DFT results

r²SCAN run on Pt₂YSrAs₂ in P6₃/mmc, #194 finished: Pt–As nearest-neighbor distance = 2.47 Å, Y–Pt nearest-neighbor distance = 3.09 Å, Sr–As nearest-neighbor distance = 3.29 Å
r²SCAN run on MoLu₂O₆ in C2/c, #15 finished: Mo–O nearest-neighbor distance = 1.78 Å, Lu–O nearest-neighbor distance = 2.13 Å
r²SCAN run on PdCo₆Sc₁₂ in Im3̄, #204 finished: distance between nearest cobalt atoms = 2.14 Å, Sc–Co nearest-neighbor distance = 2.47 Å, Sc–Pd nearest-neighbor distance = 3.14 Å
r2SCAN+U run on RhCoAc₂O₆ in P2₁/c, #14 finished: Rh–O nearest-neighbor distance = 1.99 Å, Co–O nearest-neighbor distance = 2.06 Å, Ac–O nearest-neighbor distance = 2.54 Å
r2SCAN+rVV10 run on C₁₀H₁₀N₂O in P1̄, #2 finished: H–N nearest-neighbor distance = 1.03 Å, C–H nearest-neighbor distance = 1.08 Å, C–O nearest-neighbor distance = 1.24 Å, C–N nearest-neighbor distance = 1.29 Å, distance between nearest carbon atoms = 1.38 Å
r²SCAN run on AlBO3 in Pnma finished: B–O nearest-neighbor distance = 1.37 Å, Al–O nearest-neighbor distance = 1.89 Å
r²SCAN run on ordered SrAg₂In₁.₅Ga₀.₅ in P4̄m2, #115 finished: Ag–In nearest-neighbor distance = 2.75 Å, Ag–Ga nearest-neighbor distance = 2.76 Å, Sr–Ag nearest-neighbor distance = 3.50 Å
r²SCAN run on Na3OsO5 in P3121 finished: Os–O nearest-neighbor distance = 1.75 Å, Na–O nearest-neighbor distance = 2.30 Å
r²SCAN run on RDP (RbH₂PO₄) in I4̄2d, #122 finished: H–O nearest-neighbor distance = 1.20 Å, P–O nearest-neighbor distance = 1.54 Å, Rb–O nearest-neighbor distance = 2.96 Å
r²SCAN run on Rb4YNp3O12 in Im-3m finished: Np–O nearest-neighbor distance = 2.01 Å, Y–O nearest-neighbor distance = 2.29 Å, Rb–O nearest-neighbor distance = 3.04 Å
r2SCAN+rVV10 run on C₂H₃N₃OS in P1̄, #2 finished: H–N nearest-neighbor distance = 1.01 Å, C–O nearest-neighbor distance = 1.23 Å, C–N nearest-neighbor distance = 1.30 Å, C–S nearest-neighbor distance = 1.75 Å
r²SCAN run on Mg₈Sc₃ in R3̄m, #166 finished: distance between nearest magnesium atoms = 3.00 Å, Sc–Mg nearest-neighbor distance = 3.04 Å
r2SCAN+rVV10 run on C₂₀H₁₀ClFN₂O in P1̄, #2 finished: C–H nearest-neighbor distance = 1.08 Å, C–O nearest-neighbor distance = 1.22 Å, C–F nearest-neighbor distance = 1.34 Å, C–N nearest-neighbor distance = 1.34 Å, distance between nearest carbon atoms = 1.36 Å, C–Cl nearest-neighbor distance = 1.73 Å
r²SCAN run on Pd₄TiZrHfAs₄ in Pm, #6 finished: Pd–As nearest-neighbor distance = 2.43 Å, Zr–As nearest-neighbor distance = 2.66 Å, Ti–As nearest-neighbor distance = 2.67 Å, Hf–As nearest-neighbor distance = 2.73 Å
r²SCAN run on MgH2F6 in C2/c finished: H–F nearest-neighbor distance = 1.02 Å, distance between nearest fluorine atoms = 1.40 Å, Mg–F nearest-neighbor distance = 1.98 Å
r²SCAN run on Cu₂Pt₃Fe₃ in Immm, #71 finished: Fe–Cu nearest-neighbor distance = 2.61 Å, Pt–Cu nearest-neighbor distance = 2.62 Å, Fe–Pt nearest-neighbor distance = 2.65 Å
r²SCAN run on La2Mn2Cu15 in R-3m finished: distance between nearest manganese atoms = 2.45 Å, distance between nearest copper atoms = 2.47 Å, La–Cu nearest-neighbor distance = 3.08 Å
r2SCAN+U run on PbMnP₂O₈ in C2/m, #12 finished: P–O nearest-neighbor distance = 1.51 Å, Mn–O nearest-neighbor distance = 1.85 Å, Pb–O nearest-neighbor distance = 2.61 Å
r²SCAN run on FeCrMo in R3̄m, #166 finished: distance between nearest iron atoms = 2.33 Å, distance between nearest chromium atoms = 2.38 Å, Cr–Fe nearest-neighbor distance = 2.38 Å, Mo–Fe nearest-neighbor distance = 2.78 Å, Mo–Cr nearest-neighbor distance = 2.79 Å
r²SCAN run on BaAuIn2Ga in I4mm finished: Au–Ga nearest-neighbor distance = 2.58 Å, Au–In nearest-neighbor distance = 2.84 Å, Ba–Ga nearest-neighbor distance = 3.54 Å
r²SCAN run on Y3Ga3Si in Imm2 finished: Ga–Si nearest-neighbor distance = 2.38 Å, distance between nearest gallium atoms = 2.47 Å, Y–Si nearest-neighbor distance = 3.00 Å, Y–Ga nearest-neighbor distance = 3.01 Å
r²SCAN run on Al₄Ni₁₅Sb in P4/mmm, #123 finished: Ni–Al nearest-neighbor distance = 2.48 Å, distance between nearest nickel atoms = 2.48 Å, Ni–Sb nearest-neighbor distance = 2.52 Å
r²SCAN run on AlSrGe in P6̄m2, #187 finished: Al–Ge nearest-neighbor distance = 2.48 Å, Sr–Al nearest-neighbor distance = 3.44 Å
r²SCAN run on Pd₄Hf₃ in R3̄, #148 finished: Hf–Pd nearest-neighbor distance = 2.69 Å, distance between nearest palladium atoms = 2.77 Å
r²SCAN run on Al₂ZnCu₃ in P4/mmm, #123 finished: Cu–Al nearest-neighbor distance = 2.53 Å, Cu–Zn nearest-neighbor distance = 2.55 Å
r2SCAN+rVV10 run on Y₂LaSe₃ in Immm, #71 finished: Y–Se nearest-neighbor distance = 2.87 Å, La–Se nearest-neighbor distance = 2.93 Å
r²SCAN run on Zn₁₅Ir in P6̄m2, #187 finished: distance between nearest zinc atoms = 2.62 Å, Ir–Zn nearest-neighbor distance = 2.65 Å
r²SCAN run on Zn₃Sr₂ in Cmcm, #63 finished: distance between nearest zinc atoms = 2.58 Å, Sr–Zn nearest-neighbor distance = 3.27 Å
r²SCAN run on Au₂Pt₂Sr₃Ge₄ in Immm, #71 finished: distance between nearest germanium atoms = 2.47 Å, Pt–Ge nearest-neighbor distance = 2.51 Å, Au–Ge nearest-neighbor distance = 2.55 Å, Sr–Pt nearest-neighbor distance = 3.33 Å, Sr–Au nearest-neighbor distance = 3.34 Å
r²SCAN run on Cu₂Li₇N₃ in R3̄m, #166 finished: Cu–N nearest-neighbor distance = 1.84 Å, Li–N nearest-neighbor distance = 1.86 Å, distance between nearest lithium atoms = 2.10 Å
r2SCAN+rVV10 run on Ta₂Ba₃S₇ in I4/mmm, #139 finished: Ta–S nearest-neighbor distance = 2.40 Å, Ba–S nearest-neighbor distance = 3.08 Å
r²SCAN run on CuNi₃Sc₂ in P6₃/mmc, #194 finished: Ni–Cu nearest-neighbor distance = 2.43 Å, Sc–Ni nearest-neighbor distance = 2.81 Å